Simulation summary

We ran PET-OMAD-S (machine-learned potential) on BaPCl (space group Cc) (-1% biaxial strain in the (001) plane) and found that its E<sub>strained</sub> − E<sub>unstrained</sub> is 0.850 meV atom⁻¹ and its ⟨σ<sub>∥</sub>⟩ (tension positive) is -0.466 GPa.
When hexagonal-diamond germanium (space group P6<sub>3</sub>/mmc, no. 194) (ε<sub>biax</sub> = -1.6% in the (10-10) plane) is calculated with Tersoff (force field), the E<sub>strained</sub> − E<sub>unstrained</sub> is 6.573 meV atom⁻¹ and the ⟨σ<sub>∥</sub>⟩ (tension positive) is -2.984 GPa.
When Al<sub>6</sub>ZnAgHf<sub>4</sub> (space group C2/m, no. 12) (shear strain of +3% between the [010] and [100] directions) is calculated with MACE-MPA-0 (machine-learned potential), the E<sub>strained</sub> − E<sub>unstrained</sub> is 4.057 meV atom⁻¹ and the shear stress τ is 2.480 GPa.
When Sn<sub>3</sub>Si<sub>4</sub>Ge<sub>7</sub> (space group R3m, no. 160) (ε<sub>biax</sub> = +1.5% in the (0001) plane) is calculated with GFN1-xTB (tight binding), the E<sub>strained</sub> − E<sub>unstrained</sub> is 4.280 meV atom⁻¹ and the ⟨σ<sub>∥</sub>⟩ (tension positive) is 1.801 GPa.
We ran MACE-MPA-0 (machine-learned potential) on Mg<sub>3</sub>HgS<sub>2</sub>Se<sub>2</sub> (space group P3m1, no. 156) (ε<sub>biax</sub> = -1% in the (11-20) plane) and found that its E<sub>strained</sub> − E<sub>unstrained</sub> is 1.165 meV atom⁻¹ and its ⟨σ<sub>∥</sub>⟩ (tension positive) is -0.707 GPa.
When HgVLu (space group Fmm2, no. 42) (-3% biaxial strain parallel to (010), zero out-of-plane strain) is calculated with MACE-MPA-0 (machine-learned potential), the E<sub>strained</sub> − E<sub>unstrained</sub> is 18.80 meV atom⁻¹ and the ⟨σ<sub>∥</sub>⟩ (tension positive) is -5.354 GPa.
When Ga2Al2GeO8 (space group C2/m) (+1% uniaxial strain along [001]) is calculated with MACE-MPA-0+D3(BJ) (machine-learned potential), the E<sub>strained</sub> − E<sub>unstrained</sub> is 0.839 meV atom⁻¹ and the σ (uniaxial, tension positive) is 2.599 GPa.
We ran AM05 on h-ScN (space group P63/mmc) (-1% uniaxial strain along [0001]) (remark: doubtful: it includes the strain energy of another functional's geometry) and found that its E<sub>strained</sub> − E<sub>unstrained</sub> is 2.047 meV atom⁻¹.